First-principles data

Task: estimate the r²SCAN shifted to the HSE06 gap result for ZrFe2Si [Fm-3m].
Answer: direct absorption at 589 nm 0.00 per μm and efficiency of an ideal solar cell 0.5 μm thick by direct absorption 19.4 %

Q: What does r²SCAN+rVV10 shifted to the HSE06 gap give for ordered Cd0.75Zn0.25Te [P-43m]?
A: The direct absorption at 589 nm is 4.0 per μm and the efficiency of an ideal solar cell 0.5 μm thick by direct absorption is 27.0 %.

Q: What does r²SCAN+U shifted to the HSE06 gap give for WTaBa2O6 [Fm-3m]?
A: The direct absorption at 589 nm is 0.12 per μm and the efficiency of an ideal solar cell 0.5 μm thick by direct absorption is 5.3 %.

Task: estimate the r²SCAN shifted to the HSE06 gap result for antifluorite Mg2Si.
Answer: direct absorption at 589 nm 0.00 per μm and efficiency of an ideal solar cell 0.5 μm thick by direct absorption 1.2 %

Task: estimate the r²SCAN shifted to the HSE06 gap result for BiCoSe [P213].
Answer: direct absorption at 589 nm 60 per μm and efficiency of an ideal solar cell 0.5 μm thick by direct absorption 25.4 %

Task: estimate the r²SCAN shifted to the HSE06 gap result for PuMgK2O6 [Fm-3m].
Answer: direct absorption at 589 nm 0.00 per μm and efficiency of an ideal solar cell 0.5 μm thick by direct absorption 5.3 %

Q: What does r²SCAN shifted to the HSE06 gap give for TiMnRuSb [F-43m]?
A: The direct absorption at 589 nm is 4.3 per μm and the efficiency of an ideal solar cell 0.5 μm thick by direct absorption is 11.6 %.

Q: What does r²SCAN+rVV10 shifted to the HSE06 gap give for ZnLu2Se4 [Fd-3m]?
A: The direct absorption at 589 nm is 0.50 per μm and the efficiency of an ideal solar cell 0.5 μm thick by direct absorption is 16.4 %.

Task: estimate the r²SCAN shifted to the HSE06 gap result for TlLiNaSb [F-43m].
Answer: direct absorption at 589 nm 120 per μm and efficiency of an ideal solar cell 0.5 μm thick by direct absorption 21.2 %

Q: What does r²SCAN shifted to the HSE06 gap give for TcUK2O6 [Fm-3m]?
A: The direct absorption at 589 nm is 0.00 per μm and the efficiency of an ideal solar cell 0.5 μm thick by direct absorption is 8.4 %.

Q: What does r²SCAN shifted to the HSE06 gap give for pyrite-type CdS2?
A: The direct absorption at 589 nm is 0.00 per μm and the efficiency of an ideal solar cell 0.5 μm thick by direct absorption is 10.8 %.

Task: estimate the r²SCAN shifted to the HSE06 gap result for Ag3Ge5P6 [I-43m].
Answer: direct absorption at 589 nm 19 per μm and efficiency of an ideal solar cell 0.5 μm thick by direct absorption 28.8 %